low cristobalite (SiO₂), (001) surface plane, thickness t = 10.6 Å; PBEsol; ionization potential (IP) 8.08 eV; vs expt.: SiO2 (amorphous): ionisation energy = 9.4 eV
CdHgSe2 in P1, Au substituting for Hg (site 1 of 2), 1 in 8; PBEsol; substitution energy 1.19 eV